When SrAu2Ga2 (P4/nmm) (at 2 GPa) is calculated with r2SCAN+SOC, the V/N is 20.7 Å³/atom.
When Na$_{2}$ZnSiSe$_{4}$ (I$\bar{4}$) (at 2 GPa) is calculated with DFT-PBEsol, the V/N is 23.3 Å³/atom.
When ZrSnO4 (Pmm2) is calculated with DFT-PBEsol, the V/N is 12.5 Å³/atom.
When VAu4 (C2/m) is calculated with DFT-PBEsol, the V/N is 16.4 Å³/atom.
When Cs$_{2}$PbCl$_{5}$Br (I4mm) is calculated with DFT-HSE06, the V/N is 35.2 Å³/atom.
We ran DFT-PBEsol on Cr$_{3}$FeCo$_{4}$ (I4/mmm) (-1.5% biaxial strain parallel to (001)) (remark: doubtful) and found that its V/N is 10.2 Å³/atom.
We ran DFT-PBEsol on Mg$_{2}$ScPd$_{9}$ (R$\bar{3}$m) (at 12 GPa) and found that its V/N is 15.5 Å³/atom.
We ran r2SCAN+D3(BJ) on C14H14I2N2OZn (P-1) and found that its V/N is 12.3 Å³/atom.
We ran PET-OMat-S+D3(BJ) (machine-learned potential) on In$_{5}$Al$_{3}$P$_{4}$Sb$_{4}$ (R3m) and found that its V/N is 27.8 Å³/atom.
When CrWMo$_{2}$C$_{2}$N$_{2}$ (P$\bar{3}$m1) is calculated with optPBE-vdW, the V/N is 9.9 Å³/atom.
When Pb$_{3}$ZnTe$_{4}$ (R$\bar{3}$m) is calculated with DFT-r2SCAN, the V/N is 31.8 Å³/atom.
We ran PET-OMat-S (machine-learned potential) on ZnGa2Se4 (Fd-3m) (-4.5% uniaxial strain along [110]) and found that its V/N is 22.4 Å³/atom.